DFT results

[SevenNet-0 (machine-learned potential)] LaPt4Sr (C2/m, no. 12) (remark: doubtful: it relaxed to a cell whose proportions differ from the given one's by over 8%): highest zone-centre vibration of the computed cell = 148.8 cm⁻¹
[mBJ] Mg4O3Te (P63mc, no. 186): mean electron mass = 0.34 electron masses
[DFT (PBEsol)] ordered InP0.25As0.25Sb0.5 (Pmm2, no. 25), -0.5% biaxial strain in the (001) plane: energy relative to the unstrained cell = 0.325 meV/atom, mean in-plane stress, positive in tension = -0.343 GPa
[DFT (PBEsol)] GeSr2 (Fm-3m, no. 225), -1.5% uniaxial strain along [111], other dimensions held: energy relative to the unstrained cell = 1.229 meV/atom, uniaxial stress, positive in tension = -0.738 GPa
[DFT (LDA)] LiCu3SSe (P3m1): mean electron mass = 0.21 electron masses
[AM05] CsNbSe4Tl2 (I-42m, no. 121): computed smallest direct gap = 2.112 eV
[rVV10] AgNCO (Cmcm): lowest optical phonon at the zone centre (negative if imaginary) = 22.72 cm⁻¹
[revTPSS] AgCaLaPd (F-43m, no. 216): volume = 24 Å³ per atom
[DFT (PBEsol)] CoV (Pm-3m, no. 221): net moment = 0.9 μB per atom
[OFR2] Hf2Sn (I4/mcm): volume = 22 Å³ per atom
[DFT (LDA)] Be3MgO4 (Cm, no. 8) (remark: doubtful): hole mass (harmonic mean over directions) = 1.660 m_e
[r²SCAN+D4] ordered Hg0.2Zn0.8Te (R3m, no. 160), +3% uniaxial strain along [1-100], other dimensions held: computed band gap = 0.8 eV
[r²SCAN0] AgNaSe4Y2 (P2/m, no. 10), -1% uniaxial strain along [010]: computed band gap = 3.4 eV
[DFT (r2SCAN)] Ag2CuAl (Imm2): density of states within about 0.2 eV of the Fermi level = 0.265 states/eV per atom, mean Fermi velocity = 10.83 10⁵ m/s, Drude plasma energy (mean over directions) = 8.018 eV, resistivity times mean free path, ρλ (mean over directions) = 9.294 10⁻¹⁶ Ω m²
[PET-OMat-S (machine-learned potential)] Ga3InN3Sb (Pm, no. 6): bulk modulus = 50 GPa
[GFN1-xTB (tight binding)] 3R-S2W, at 1.5 GPa: computed smallest direct gap = 2.093 eV [expt.: S2W (3R, R3m) at ambient pressure: smallest direct gap 2.06 eV (77 K, A exciton transition energy, exciton binding not added)]